Task: estimate the r2SCAN+rVV10 result for HfO$_{2}$(001) (baddeleyite structure) with a Ta(110) overlayer.
Answer: spacing 1.43 Å

Task: estimate the r2SCAN+rVV10 with HSE06 band edges result for CdTe(110) on Li$_{2}$AgSb(110).
Answer: valence offset (film less substrate) -1.74 eV and conduction offset (film less substrate) -1.12 eV

Q: What does r2SCAN+rVV10 give for YCuS$_{2}$(100) covered by CaS(100)?
A: The work of separation is 0.616 J/m², the shortest distance across is 2.65 Å and the interface dipole is -1.49 eV.

Q: What does r2SCAN+rVV10 with HSE06 band edges give for F-43m ZnSe(110) on R3m BaTiO3(11-20)?
A: The valence offset (film less substrate) is 2.71 eV and the conduction offset (film less substrate) is 1.38 eV.